crystal & case & functional & remark & surface energy σ (mean of both faces) [J m-2] & E − E$_{bulk}$(wurtzite, P63mc) [meV per cation] & absolute vacuum-level difference between the two surfaces [eV] \\
\hline
freestanding (10$\bar{1}$0)-oriented film of wurtzite GaN (P63mc, 6 cation layers thick) & 2×1 cell, bare & LDA on r2SCAN+rVV10 geometries & not checked against measurements & 1.92 & 329.2 & 0.00 \\